| crystal | symmetry | functional | remark | result |
|---|---|---|---|---|
| tetragonal Fe-Co-Pd-Ni compound Fe7CoPdNi5 | P4mm, no. 99 | PBEsol | doubtful | formation energy 0.0 eV/atom |
| Al2PAs | R3m | LDA | - | elastic stiffness c13 44.35 GPa; elastic stiffness c33 159.6 GPa; elastic stiffness c44 38.80 GPa; polycrystalline Poisson's ratio ν (Hill average) 0.274; estimated Vickers hardness (empirical correlation) 6.656 GPa; polycrystalline longitudinal sound velocity 6.724 km s⁻¹ |
| Y3CoAu5 | R-3 | PBE | - | formation energy -0.7 eV/atom |
| CuAu-ordered GaAlAs2 | P-4m2 | PBE | - | average volume per atom 24 Å³/atom |